Computed values

LiMnI₃ [No. 182] | r2SCAN+U+rVV10 | highest magnetic moment on any atom 4.63 μB | saturation magnetisation μ_0M_s 0.00 T | energy by which FM order is favored over the best competing order -17 meV per magnetic atom
PON [No. 29] | r2SCAN+D4 | mass per unit volume 2.90 g/cm^3 | energy above the lowest-energy combination of other phases 237 meV per atom
SrPbO₃ [No. 62] | DFT (PBE) | magnetic moment per atom 0.00 μ_B/atom
LiNbO3 [Ama2] | r2SCAN meta-GGA | enthalpy of formation -2.61 eV per atom; vs measured: LiNbO3 (R3c): formation enthalpy -1338 kJ/mol
TaBi [No. 129] | DFT (PBE) | enthalpy of formation 0.12 eV per atom
BaFe2S4 [I422] | r2SCAN linear response, mean field | T_N^MFA (linear response) 1884 K
Ti₅Ga₃ [No. 140] | DFT (PBE) | computed bandgap energy 0.00 eV
SrCaBiH [No. 129] | r2SCAN meta-GGA | mass per unit volume 5.38 g/cm^3 | energy above the lowest-energy combination of other phases -6 meV per atom | E_coh 3.10 eV per atom